formula & space group & system & method & result \\
\hline
CdZn$_{2}$BeTe$_{4}$ & Pmc2$_{1}$, #26 & H interstitial defect & r2SCAN+rVV10, against HSE06's band edges & min(E$_{T}$ − E$_{V}$, E$_{C}$ − E$_{T}$) for the deepest defect level 0.86 eV; defect donor level below the conduction band edge 1.68 eV; acceptor ionization energy ΔE$_{A}$ from the valence band edge 0.86 eV; formation energy of H_i⁺ at the VBM 1.23 eV \\
Lu2O2Se & I4/mmm & N on O's site & r2SCAN+rVV10, against HSE06's band edges & min(E$_{T}$ − E$_{V}$, E$_{C}$ − E$_{T}$) for the deepest defect level 0.69 eV; dopant acceptor ionization energy E$_{A}$ − E$_{V}$ 0.69 eV \\
KCuZnTiSe$_{3}$S & P1, #1 & P substituting for S & r2SCAN, against HSE06's band edges & min(E$_{T}$ − E$_{V}$, E$_{C}$ − E$_{T}$) for the deepest defect level 1.25 eV; acceptor ionization energy ΔE$_{A}$ from the valence band edge 1.25 eV; classical carrier capture barrier ΔE$_{b}$ 0.92 eV; photon energy at the acceptor emission maximum 1.13 eV \\
HgBeTe2 & Pna21 & hydrogen in an interstitial position & r2SCAN+rVV10, against HSE06's band edges & min(E$_{T}$ − E$_{V}$, E$_{C}$ − E$_{T}$) for the deepest defect level 0.80 eV; defect donor level below the conduction band edge 1.09 eV; acceptor ionization energy ΔE$_{A}$ from the valence band edge 0.80 eV \\